Simulation summary

Within r2SCAN meta-GGA, a neutral missing Ni atom (VNi) in Ni9Al8Si8 (F-43m) (under nickel-rich conditions) is found to have a formation energy of 0.51 eV. Within r2SCAN meta-GGA, Si39C41 (C2) is found to have a magnetization M of 0.00 Bohr magnetons per atom.